MgY2Ni9 in R3m, rhombohedral
functional: optB88-vdW
DOS within ~0.4 eV of E_F: 1.016 states/eV per atom
electron spin polarization in an energy window around E_F: -13.60 %
maximum atom-resolved spin moment: 0.188 Bohr magnetons

Mg4IrPtSi2 in P-6m2, hexagonal, v_Si[0] defect (next to 3 Pt), 32-atom simulation cell
functional: rSCAN
DOS within ~0.4 eV of E_F: 0.261 states/eV per atom

SnGe11 in Pm, monoclinic, v_Ge[0] defect (site 5 of 11), 24-atom simulation cell
functional: HSE06 hybrid DFT
DOS within ~0.4 eV of E_F: 0.130 states/eV per atom

La2Pt8P in Cm, monoclinic, La_Pt[0] defect (site 2 of 5), 33-atom simulation cell
functional: SCAN+rVV10
DOS within ~0.4 eV of E_F: 0.473 states/eV per atom

Sr4MgZn3 in Pmm2, orthorhombic, Zr_Sr defect (next to 7 Zn), 1 out of 16
functional: DFT (PBEsol)
DOS within ~0.4 eV of E_F: 0.904 states/eV per atom

CrB-type tantalum monoboride, Zr_Ta defect, 1 out of 14
functional: optB88-vdW
DOS within ~0.4 eV of E_F: 0.199 states/eV per atom

Sc2Zr3C4 in C2/m, monoclinic, Ta_Zr defect (6-fold site), 1 out of 9
functional: DFT-LDA
DOS within ~0.4 eV of E_F: 0.379 states/eV per atom

La4GeSb in P2_1/m, monoclinic
functional: HSE06 hybrid DFT
DOS within ~0.4 eV of E_F: 0.875 states/eV per atom